Computed values

We ran r²SCAN on AlEu3Na3P4 in #186 and found that its magnetic polarization J is 0.91 T and its degree of spin polarisation at the Fermi energy is 100 %. We ran r²SCAN on In5Sr6 in #71 and found that its magnetic polarization J is 0.026 T and its degree of spin polarisation at the Fermi energy is -63 %. We ran r2SCAN+U on alpha-VO4Te and found that its magnetic polarization J is 0.15 T. When AlRuLa4 in #15 is calculated with r²SCAN, the magnetic polarization J is 0.032 T and the degree of spin polarisation at the Fermi energy is 1 %. We ran r2SCAN+U on MnFe2Sb2P6O24 in #148 and found that its magnetic polarization J is 0.13 T. We ran r²SCAN on EuNaFr2F6 in #225 and found that its magnetic polarization J is 0.36 T. We ran r²SCAN on Al2Ni3Fe3 in #47 and found that its magnetic polarization J is 1.19 T and its degree of spin polarisation at the Fermi energy is -51 %. We ran r²SCAN on Ni9Co2Cr in #123 and found that its magnetic polarization J is 1.15 T and its degree of spin polarisation at the Fermi energy is -12 %. We ran r²SCAN on NpNaP2O7 in #5 and found that its magnetic polarization J is 0.30 T. We ran r2SCAN+U on Tc2CoKO8 in #147 and found that its magnetic polarization J is 0.12 T and its degree of spin polarisation at the Fermi energy is -100 %. When Zn2MgBa8 in #12 is calculated with r²SCAN, the magnetic polarization J is 0.027 T and the degree of spin polarisation at the Fermi energy is 14 %. We ran r2SCAN+U on Mn2Fe5Si8O24 in Pnnm and found that its magnetic polarization J is 0.10 T. We ran r²SCAN on PtRhCo6 in #123 and found that its magnetic polarization J is 1.60 T and its degree of spin polarisation at the Fermi energy is -59 %. When InMgSc in #194 is calculated with r²SCAN, the magnetic polarization J is 0.017 T and the degree of spin polarisation at the Fermi energy is -20 %. We ran r²SCAN on GaCu2Zr2 in #71 and found that its magnetic polarization J is 0.16 T and its degree of spin polarisation at the Fermi energy is 23 %. When MnPbAg2Br8 in #10 is calculated with r2SCAN+U+rVV10, the magnetic polarization J is 0.11 T and the degree of spin polarisation at the Fermi energy is 65 %. When UPa2O7 in #166 is calculated with r²SCAN, the magnetic polarization J is 0.17 T. When PuYNaBr6 in #163 is calculated with r2SCAN+rVV10, the magnetic polarization J is 0.24 T. We ran r²SCAN on CrFe14Co in Cmmm and found that its magnetic polarization J is 2.19 T and its degree of spin polarisation at the Fermi energy is -25 %. When OsAlCaO6 in #163 is calculated with r²SCAN, the magnetic polarization J is 0.11 T and the degree of spin polarisation at the Fermi energy is 100 %. When Rb6SiF12 in #148 is calculated with r²SCAN, the magnetic polarization J is 0.059 T and the degree of spin polarisation at the Fermi energy is -100 %. We ran r²SCAN on HfRhCa2O6 in #14 and found that its magnetic polarization J is 0.097 T and its degree of spin polarisation at the Fermi energy is -100 %. When Mn6Mg4CsO15 in #229 is calculated with r2SCAN+U, the magnetic polarization J is 0.85 T and the degree of spin polarisation at the Fermi energy is 100 %. We ran r²SCAN on ZnFe2Sc6 in #71 and found that its magnetic polarization J is 0.12 T and its degree of spin polarisation at the Fermi energy is -15 %.